Calculated properties

formula	space group	system	method	volume [Å³/atom]
Zr2TaTiSi4	Pm, no. 6	+3% uniaxial strain along [100]	GGA-PBEsol	16.2